| crystal | symmetry | system | functional | average DOS within approximately ±0.2 eV of the Fermi level [states/eV per atom] | spin polarization P close to the Fermi level [%] | largest atomic spin magnetic moment [Bohr magnetons] |
|---|---|---|---|---|---|---|
| (110)-oriented Co1 Cu1 Pt2 surface | P4/mmm | 5.7 Å thick film | LDA | 1.298 | -54.74 | 2.020 |